Ta2Nb3HfC6 (space group #156); v2-sregTM; density of states within about 0.4 eV of the Fermi level: 0.321 states/eV per atom
Pd2CuZn (space group P-1); r²SCAN; density of states within about 0.4 eV of the Fermi level: 0.407 states/eV per atom
Rh6CuNiAl4 (space group #139); HSE; density of states within about 0.4 eV of the Fermi level: 0.279 states/eV per atom; spin polarisation near the Fermi level: -7.53 %; largest spin moment on one atom: 1.397 μB
Zr6ScGa2P3 (space group #12); HISS; density of states within about 0.4 eV of the Fermi level: 0.576 states/eV per atom
Sc3SiSe2 (space group #71); GGA-PBEsol (remark: doubtful: it relaxed to a cell whose proportions differ from the given one's by over 8%); density of states within about 0.4 eV of the Fermi level: 0.353 states/eV per atom
Y3Sb2Se (space group #12); GGA-PBEsol; density of states within about 0.4 eV of the Fermi level: 0.317 states/eV per atom
NbW2Mo9 (space group #71), -0.75% biaxial strain in the (010) plane; HSE; density of states within about 0.4 eV of the Fermi level: 0.427 states/eV per atom; energy relative to the unstrained cell: 2.843 meV/atom; mean in-plane stress, positive in tension: -3.995 GPa
LaYZnAl (space group #44); LDA; density of states within about 0.4 eV of the Fermi level: 0.830 states/eV per atom